Calculations on a neutral N-site vacancy in NiCoLa2N (space group #123) (30-atom host supercell) with DFT (r2SCAN) yield a density of electronic states g(E) within roughly 0.4 eV on either side of the Fermi level of 0.652 states/eV per atom.